When an O atom (neighbours Ga at 2.05 Å (which has 5 O), In at 2.16 Å (5 O), In at 2.21 Å (4 O), In at 2.23 Å (5 O); 2.44 Å from the defect) at an O vacancy (charge 0; the missing O was bonded to 2 In and 1 Ga; nearest metals In at 2.4 Å, In at 2.5 Å, Ga at 3.1 Å, Ga at 3.4 Å and In at 3.5 Å) in low-density a-InGaZnO$_{4}$ (ρ = 5.24 g/cm³) is calculated with r2SCAN ΔSCF (remark: not checked against measurements; a learned potential made the glass), the ΔBE(O 1s) relative to the O mean in the defect-free film is 0.45 eV. When an Al atom (in CH3Al; bonded to C, and to 3 N of the surface) of the adsorbed product of the step N-H* + N-AlMe2* → (N)2AlMe* + CH4 (earlier: AlMe3 monomer binds at N-H and loses Me as CH4) on AlN(10-10), with one NH2 on each top Al and one H on each top N (coverage 1.08 per nm²) is calculated with PBEsol ΔSCF on r2SCAN+rVV10 geometries (remark: not checked against measurements; the product may have lower forms), the binding-energy shift ΔE$_{B}$ of the Al 2p3/2 level relative to Al with 3 C neighbors in gaseous Me3Al is -1.93 eV.